[HSEsol] ordered Mg0.75Cd0.25Te2 (No. 148): static permittivity = 14
[r2SCAN] cubic ytterbium(II) fluoride: volume = 14 Å³ per atom
[r2SCAN+rVV10] Dy3NiAl3Si2 (No. 189) (remark: 4f moments left out): net moment = 0.0 μB per atom
[r2SCAN] Th2Ta2ON4S2 (No. 139), temperature: 300: lattice thermal conductivity in its best direction at 300 K by the Boltzmann equation in r2SCAN = 14.29 W/(m K), mean lattice thermal conductivity with one isotope of each element at 300 K by the Boltzmann equation in r2SCAN = 10.96 W/(m K), share of the heat-carrying phonons' scattering that is by four-phonon collisions at 300 K by the Boltzmann equation in r2SCAN = 5.3 %, free path beyond which half of the heat is carried at 300 K by the Boltzmann equation in r2SCAN = 36.3 nm, lattice thermal conductivity along a at 300 K by the Boltzmann equation in r2SCAN = 14.29 W/(m K), lattice thermal conductivity along b at 300 K by the Boltzmann equation in r2SCAN = 14.29 W/(m K)
[HSE06, on the structure from r2SCAN, of the electrons alone, at long wavelengths] nickel tantalate (No. 60): refractive index = 2.203, birefringence = 0.039
[r2SCAN] ZrNb3O8 (No. 115): energy of formation = -3.0 eV per atom
[r2SCAN+rVV10] ZnIr2Te4 (No. 227): density = 9.09 g/cm³, cohesive energy = 4.17 eV/atom
[DD-r2SCANH with spin-orbit coupling] Nb3TeBr4Cl3 (P3m1): computed band gap = 2.0 eV